DFT results

| formula | symmetry | theory | remark | formation energy per atom [eV atom⁻¹] |
|---|---|---|---|---|
| ordered SnS₀.₂₅Se₀.₇₅ | Pmmm, no. 47 | HSE06 | - | -0.38 |
| PbSbO2I | P21/m | HSE06 | - | -1.11 |
| CaYB₂O₆ | R3̄, no. 148 | HSE06 | - | -2.75 |
| TiRuCoGa | F4̄3m, no. 216 | HSE06 | - | -0.67 |
| YLuV₂O₈ | I4̄, no. 82 | r²SCAN | - | -3.25 |
| Hf2SnSe4Te2 | P3m1 | r2SCAN+D3(BJ) | - | -1.01 |
| TiNbMn₄ | F4̄3m, no. 216 | PBEsol | - | -0.25 |
| PtB₂O₄ | C2/c, no. 15 | r²SCAN | - | -1.66 |
| Cu₂BeSiS₃Se | Cm, no. 8 | PET-MAD-S 1.6+D3(BJ) (machine-learned potential) | - | -0.70 |
| WNbSi | Pmmn, no. 59 | PBEsol | - | -0.42 |
| In3As2Sb | Pmn21 | PET-MAD-S 1.6 (machine-learned potential) | - | -0.32 |
| MgHf₂Pt₂ | Immm, no. 71 | PET-OMat-S (machine-learned potential) | - | -0.80 |
| Ti₃Co | Immm, no. 71 | PBEsol | - | -0.21 |
| MgIr₄Zn₂Ga | P4/mmm, no. 123 | BLYP | - | -0.35 |
| PdNiB₂ | Pmn2₁, no. 31 | r²SCAN | - | -0.09 |
| ordered Ta₅Si₀.₅Ge₀.₅ | C2/m, no. 12 | MS1 | doubtful: it includes the strain energy of another functional's geometry | -0.10 |
| Ba₃MoS₆ | C2/m, no. 12 | LDA | doubtful: it includes the strain energy of another functional's geometry | -1.42 |
| ordered Mg₀.₅Cd₀.₅O | R3̄m, no. 166 | LDA | - | -1.97 |
| RbIF₆ | R3̄m, no. 166 | PBEsol | - | -2.02 |
| SnGeBi₂Se₅ | R3m, no. 160 | SCAN+rVV10 | - | -0.27 |
| Zr₂Ta₂Rh | I4/mmm, no. 139 | rev-vdW-DF2 | doubtful: it includes the strain energy of another functional's geometry | -0.33 |
| ordered CsBaAs₀.₅Sb₀.₅ | P4mm, no. 99 | LDA | - | -0.78 |
| ordered CdSe₀.₂₅S₀.₅Te₀.₂₅ | Pm, no. 6 | r²SCAN | - | -0.72 |
| Rb₂CaBrClI₂ | Immm, no. 71 | SevenNet-0 (machine-learned potential) | - | -1.93 |